formula & symmetry & case & theory & remark & result & expt. \\
\hline
V$_{5}$Ge & P-62m, #189 & - & r2SCAN & - & DOS within ~0.2 eV of E$_{F}$ 1.061 states/eV per atom & - \\
AuAlTi$_{2}$O$_{6}$ & P4/mmm, #123 & external pressure of 3 GPa & PBEsol & doubtful: the average over energy may be far from the value at the Fermi level itself, and can even change the other way & DOS within ~0.2 eV of E$_{F}$ 0.222 states/eV per atom & - \\
hexagonal C40 titanium disilicide & - & (10-10) in-plane biaxial strain of -2% & LDA & - & DOS within ~0.2 eV of E$_{F}$ 0.393 states/eV per atom; E$_{strained}$ − E$_{unstrained}$ 15.08 meV atom⁻¹; mean in-plane normal stress in the tension-positive convention -9.259 GPa & - \\
Sc$_{5}$Pt$_{4}$Hg & P4/mmm, #123 & - & MS-PBEl & - & DOS within ~0.2 eV of E$_{F}$ 0.544 states/eV per atom & - \\
UFe2P2 & P4/nmm & - & LDA & - & DOS within ~0.2 eV of E$_{F}$ 1.179 states/eV per atom; maximum spin magnetic moment on a single atom 0.001 μ_B & - \\
HfIrCuIn & F-43m, #216 & - & SCAN & - & DOS within ~0.2 eV of E$_{F}$ 0.559 states/eV per atom; average Fermi velocity 4.714 10⁵ m/s & - \\
MgGdPd$_{4}$In$_{2}$ & R-3m, #166 & - & LDA (VWN) & - & DOS within ~0.2 eV of E$_{F}$ 0.390 states/eV per atom; electron spin polarization in an energy window around E$_{F}$ -2.62 %; maximum spin magnetic moment on a single atom 6.941 μ_B & - \\
ScPt2Ni & I4/mmm & - & HSE06 & - & DOS within ~0.2 eV of E$_{F}$ 0.419 states/eV per atom; electron spin polarization in an energy window around E$_{F}$ -44.00 %; maximum spin magnetic moment on a single atom 1.187 μ_B & - \\
Y3Rh2Au & P4/mmm & - & HSEsol & doubtful & DOS within ~0.2 eV of E$_{F}$ 0.479 states/eV per atom & - \\
TaTi$_{2}$Cr$_{4}$Mo & Pmmm, #47 & - & LAK & - & DOS within ~0.2 eV of E$_{F}$ 1.040 states/eV per atom & - \\
Y$_{2}$Mn$_{3}$CoSi$_{4}$ & P-4m2, #115 & - & TM & - & DOS within ~0.2 eV of E$_{F}$ 0.536 states/eV per atom; electron spin polarization in an energy window around E$_{F}$ -18.55 %; maximum spin magnetic moment on a single atom 2.417 μ_B & - \\
MgHf2N & R3m & - & HSE06 & - & DOS within ~0.2 eV of E$_{F}$ 0.377 states/eV per atom; average Fermi velocity 5.303 10⁵ m/s & - \\
D03-ordered triiron aluminide & - & - & PBEsol & - & DOS within ~0.2 eV of E$_{F}$ 0.889 states/eV per atom; average Fermi velocity 2.394 10⁵ m/s; electron spin polarization in an energy window around E$_{F}$ -36.14 %; maximum spin magnetic moment on a single atom 2.307 μ_B; magnetocrystalline anisotropy K per atom (K > 0 for an easy axis) 0.000 meV atom⁻¹; E$_{MCA}$/V (easy axis positive) 0.000 MJ/m³ & ordered moment = 2.18 μB (DO3, for Fe, 300 K, Fe_II site, spin moment, corrected to perfect atomic order), magnetic anisotropy constant = -0.019 MJ/m³ (D03, 80 K, ordered) \\
FeCo$_{2}$Rh & I-4m2, #119 & - & PBEsol & - & DOS within ~0.2 eV of E$_{F}$ 1.575 states/eV per atom; average Fermi velocity 2.276 10⁵ m/s; electron spin polarization in an energy window around E$_{F}$ -1.09 %; maximum spin magnetic moment on a single atom 2.470 μ_B; magnetocrystalline anisotropy K per atom (K > 0 for an easy axis) -0.054 meV atom⁻¹; E$_{MCA}$/V (easy axis positive) -0.751 MJ/m³ & - \\
Ta3Cr5 & Cmmm & - & MGGAC & - & DOS within ~0.2 eV of E$_{F}$ 0.647 states/eV per atom & - \\
SrMg2Hg2 & I4/mmm & - & HISS & - & DOS within ~0.2 eV of E$_{F}$ 0.481 states/eV per atom & - \\